Calculated properties

Calculations on Li2HgSiTe4 (I-42m) with HSE06 yield a computed least direct gap of 1.60 eV and a density of 5.15 g/cm³. Measurements on ZrNb2 (Im-3m) find a superconducting temperature of 10.8 K. Calculations on ZrNb2 (I4/mmm) with anisotropic Eliashberg theory in PBEsol yield a superconducting temperature by anisotropic Eliashberg theory of 16.2 K. With r2SCAN+rVV10, we obtain for Ga2Se3 (R3m) a computed excess of a free layer's least direct gap over its band gap of 0.21 eV, a depth of a free layer's highest filled level below the vacuum's of 5.73 eV, a step in the vacuum level across a free layer of 1.27 eV, a computed excess of a free layer's band gap over the crystal's of 0.22 eV and a net moment of a free layer of 0 μB per nm². With DD-r2SCANH with spin-orbit coupling, we obtain for Cs2LiInF6 (Fm-3m) a computed band gap of 10.59 eV.